Simulation summary

## ordered MnAl2.5Ga0.5 in Cmmm
BLYP results
remark: doubtful: it includes the strain energy of another functional's geometry
mixing enthalpy with respect to I4/mmm MnAl3 and I4/mmm MnGa3: 1.904 meV atom⁻¹